crystal	symmetry	case	method	result
orthorhombic ordered Cd0.2Zn0.8Te0.8S0.2	Imm2, no. 44	valence-band holes	r²SCAN + spin-orbit coupling	Seebeck coefficient at 600 K (doping 1e+18 per cm³) 530 μV/K; Seebeck coefficient at 600 K (doping 1e+19 per cm³) 335 μV/K; Seebeck coefficient at 600 K (doping 1e+20 per cm³) 163 μV/K; Seebeck coefficient at 600 K (doping 1e+21 per cm³) 57 μV/K
trigonal SrZrTeO6	P-31c, no. 163	conduction electrons	HSE06 + spin-orbit coupling	highest power factor over relaxation time (300 K) 6.7 ×10¹⁰ W/(m K² s); highest power factor over relaxation time (600 K) 17 ×10¹⁰ W/(m K² s); highest power factor over relaxation time (900 K) 24 ×10¹⁰ W/(m K² s)